formula & symmetry & measured & functional & remark & result \\
\hline
ZnTe (110)/Ga$_4$GeO$_8$ (001) & - & - & r²SCAN+rVV10 & - & interface separation energy 0.875 J/m2; shortest interatomic distance across the interface 1.96 angstrom; interface dipole -0.622 eV \\
1L ZrS$_2$/TiN (100) & - & - & r²SCAN+rVV10 with HSE06 band edges & this method failed a lab check: a barrier's change between two contacts, against spectra & n-type Schottky barrier 0.288 eV; p-type Schottky barrier 1.70 eV \\
Ca$_3$SnO (110)/LiI (110), lattice match 2 & - & - & r²SCAN+rVV10 & - & interface separation energy 0.471 J/m2; shortest interatomic distance across the interface 2.68 angstrom; interface dipole 0.372 eV \\
SrO$_2$ (001)/cubic BN (100), lattice match 2 & - & - & r²SCAN+rVV10 & - & interface separation energy 3.34 J/m2; shortest interatomic distance across the interface 1.28 angstrom; interface dipole -0.0722 eV \\
YF$_3$ (010)/AlP (110) & - & - & r²SCAN+rVV10 & - & interface separation energy 0.767 J/m2; shortest interatomic distance across the interface 1.73 angstrom; interface dipole -1.07 eV \\
P6/mmm TaB2(0001) on P-6m2 InSe(0001) & - & - & r²SCAN+rVV10 with HSE06 band edges & this method failed a lab check: a barrier's change between two metals on one substrate & n-type Schottky barrier 0.500 eV; p-type Schottky barrier 0.601 eV \\
BaMg$_2$As$_2$ (0001)/KF (100) & - & - & r²SCAN+rVV10 & - & interface separation energy 0.606 J/m2; shortest interatomic distance across the interface 2.05 angstrom; interface dipole 3.10 eV \\
BiOF (001) on GaSe (0001) (P6$_3$/mmc) & - & - & r²SCAN+rVV10 with HSE06 band edges & - & hole barrier from BiOF into GaSe -1.95 eV; electron barrier from GaSe into BiOF 0.458 eV \\
Fm-3m PtSn2(111) on P4mm PbTiO3(100), fit 2 & - & - & r²SCAN+rVV10 & this method failed a lab check: work of separation & interface separation energy 0.742 J/m2 \\
TiSi$_2$ (010) (Cmcm)/K$_3$Sb (0001) & - & - & r²SCAN+rVV10 & - & shortest interatomic distance across the interface 3.19 angstrom; interface dipole 3.02 eV \\
WFeB(1 0 2) surface & Pnma, #62 & - & DFT (r2SCAN) & - & E$_{vac}$ − E$_F$ 4.90 eV \\
CdSe (10$\bar{1}$0)–Cu interface & - & Cu on CdSe: Schottky barrier for electrons = 0.33 eV (300 K) & r²SCAN with HSE06 band edges & this method failed a lab check: a barrier's change between two contacts on one III–V crystal; this method failed a lab check: a barrier's change between two nitrides or other such compounds on Si or Ge & n-type Schottky barrier -0.0121 eV; p-type Schottky barrier 1.43 eV \\
ScZr$_6$N$_8$ & Fm$\bar{3}$m, #225 & - & DFT (r2SCAN) & - & modulus of rigidity 170 GPa; elastic modulus 412 GPa \\
P-3m1 ZrTe2(0001) on Imma Zn2SnO4(101) [spinel (111)] & - & - & r²SCAN+rVV10 & - & shortest interatomic distance across the interface 2.50 angstrom; interface dipole 0.118 eV \\
monolayer CH stacked on monolayer arsenene & - & - & r²SCAN+rVV10 with HSE06 band edges & this method failed a lab check: barrier for holes & hole barrier from arsenene into CH -0.265 eV \\
RuAl$_2$ (001)/BaCl$_2$ (001) & - & - & r²SCAN+rVV10 & - & interface separation energy 0.616 J/m2; shortest interatomic distance across the interface 2.66 angstrom; interface dipole 1.06 eV \\
BiITe on BiOI & - & - & r²SCAN+rVV10 & - & interface binding energy 11.1 meV/Å²; interlayer distance 3.74 angstrom; interface dipole 0.0459 eV \\
Cr(110) on CaO(001) (rock salt structure) & - & - & r²SCAN+rVV10 & this method failed a lab check: a work of adhesion's change between two substrates & work of interfacial separation per unit area 1.39 J/m2; adhesion energy W$_{ad}$ (capped at twice the metal's surface energy) 1.39 J/m2; contact angle 124 deg \\
Re (0001)/BiI$_3$ (0001) & - & - & r²SCAN+rVV10 & - & shortest interatomic distance across the interface 2.77 angstrom \\
film of Nb (100) on BiGaO$_3$ (001) & - & - & r²SCAN+rVV10 with HSE06 band edges & this method failed a lab check: a barrier's change between two metals on one substrate & n-type Schottky barrier 0.448 eV; p-type Schottky barrier 2.49 eV \\
Na$_4$OI$_2$ (001) on TlF (100) & - & - & r²SCAN+rVV10 with HSE06 band edges & - & hole barrier from Na$_4$OI$_2$ into TlF 0.591 eV; electron barrier from TlF into Na$_4$OI$_2$ 0.820 eV \\
Pd (110)/Bi$_2$In$_4$S$_9$ (001) & - & - & r²SCAN+rVV10 & - & shortest interatomic distance across the interface 2.30 angstrom; interface dipole -0.202 eV \\
film of tetragonal YSi$_2$ (001) on ZnSnP$_2$ (100) & - & - & r²SCAN+rVV10 with HSE06 band edges & this method failed a lab check: a barrier's change between two metals on one substrate & n-type Schottky barrier 0.878 eV; p-type Schottky barrier 0.839 eV \\
Bi$_2$O$_2$Te (112) on BAs (111)B & - & - & r²SCAN+rVV10 with HSE06 band edges & - & hole barrier from Bi$_2$O$_2$Te into BAs -0.778 eV; electron barrier from BAs into Bi$_2$O$_2$Te -2.33 eV \\
film of LaGa$_2$ (0001) on Al$_2$TiO$_5$ (011) & - & - & r²SCAN+rVV10 with HSE06 band edges & this method failed a lab check: a barrier's change between two metals on one substrate & n-type Schottky barrier 0.400 eV; p-type Schottky barrier 4.32 eV \\
Li$_2$O (110) (antifluorite type)/Rh (001) interface & - & - & r²SCAN+rVV10 with HSE06 band edges & - & n-type Schottky barrier 3.70 eV \\
monoclinic MoO$_2$ (10$\bar{1}$)/InAs (110) & - & - & r²SCAN+rVV10 & - & shortest interatomic distance across the interface 1.85 angstrom; interface dipole 0.315 eV \\
HfO$_2$ (110) (polar orthorhombic hafnia structure)/TiN (001) interface & - & TiN on HfO2: Schottky barrier for electrons = 2.55 eV (film, thick HfO2 on thin SiO2, zero-field extrapolation, internal photoemission) & r²SCAN+rVV10 with HSE06 band edges & - & n-type Schottky barrier 1.99 eV \\
monolayer WSTe stacked on monolayer BiTeI & - & - & r²SCAN+rVV10 & unreliable, as it has next to no gap & interface binding energy 13.8 meV/Å²; interlayer distance 3.83 angstrom; interface dipole -0.142 eV \\
La-terminated La$_2$SiO$_5$ (010) (X1 oxyorthosilicate type)/Fe (110) interface & - & - & r²SCAN+rVV10 & this method failed a lab check: a work of adhesion's change between two substrates & work of interfacial separation per unit area 1.28 J/m2; adhesion energy W$_{ad}$ (capped at twice the metal's surface energy) 1.28 J/m2; contact angle 123 deg \\
AlP (110) on SnO$_2$ (100), lattice match 2 & - & - & r²SCAN+rVV10 with HSE06 band edges & - & hole barrier from AlP into SnO$_2$ 2.29 eV; electron barrier from SnO$_2$ into AlP 1.70 eV \\
TiAl (001)/Cr$_5$B$_3$ (001), lattice match 4 & - & - & r²SCAN+rVV10 & - & interface separation energy 6.76 J/m2; shortest interatomic distance across the interface 2.40 angstrom; contact potential difference -0.783 eV \\